At the r2SCAN+rVV10 level, the reaction Ge-H* + SiH(NMe2)3 → Ge-SiH(NMe2)2* + HNMe2 (ligand exchange on a hydrogen-ended surface) on H-covered Ge(100)-(2×1) at 1 ML (one H per dimer atom) (1.28 nm² supercell) (remark: not checked against measurements) shows a ΔE<sub>ads</sub> before reaction (negative if bound) of -0.57 eV, a reaction energy ΔE, separated reactants → separated products of -0.06 eV and a reaction energy ΔE, separated reactants → adsorbed products (before desorption) of 0.00 eV.
According to ωB97M-V//r2SCAN+rVV10, the reaction O-SbCl2* + Sb(SiMe3)3 → O-SbCl(Sb(SiMe3)2)* + SiMe3Cl (ligand swap with a co-reactant; following O-H* + SbCl3 → O-SbCl2* + HCl; the grafted Sb is bonded to one O of the surface) on α-cristobalite SiO2(101) with 4.9 single silanols per nm² (1.63 nm² cell) (remark: not checked against measurements) has a ΔE<sub>ads</sub> before reaction (negative if bound) of -1.02 eV, a reaction energy ΔE, separated reactants → separated products of -1.05 eV, a reaction energy ΔE, separated reactants → adsorbed products (before desorption) of -1.80 eV and a product desorption energy of 0.75 eV.
At the HSE06-D3(BJ)//r2SCAN+rVV10 with a CCSD(T) cluster correction level, the etch step (*N)2(*NH)SiH + HF(g) → (*N)2SiHF···*NH2 (HF adding across the Si-N back bond (to *NH)) on β-Si<sub>3</sub>N<sub>4</sub>(0001) with 6.0 Si-H and 6.0 NH per nm² (cell area 1.50 nm²) (remark: not checked against measurements) shows an energy of adsorption before reaction (negative = favourable) of -0.44 eV and an E<sub>rxn</sub> (product minus isolated reactants) of 0.11 eV.
At the rev-vdW-DF2//r2SCAN+rVV10 level, the etch step (*Si)2(*SiCl)SiCl + FNO(g) → (*Si)(*SiCl)SiClF + *Si(NO) (FNO breaking the Si-Si back bond) on Si(100)-2×1 with the dangling bond of every dimer atom saturated by one Cl (cell area 1.18 nm²) (remark: not checked against measurements) shows an energy of adsorption before reaction (negative = favourable) of -0.17 eV.